Within r2SCAN+rVV10, a 3-atom Ni cluster on β-Si3N4(10-10) with 4.5 NH2 and 4.5 NH per nm² (lowest heaped or upright form) (remark: may include a change of the surface itself; an atom lies within the surface) is found to have a shortest Ni-Ni distance in the cluster of 2.17 Å, a shortest distance to a surface N atom of 1.94 Å, a net Bader charge of the cluster of -0.07 e, a net Hirshfeld spin moment of the cluster of 2.1 μ_B and an E_adh, frozen free-cluster reference (positive = bound) of 3.39 eV.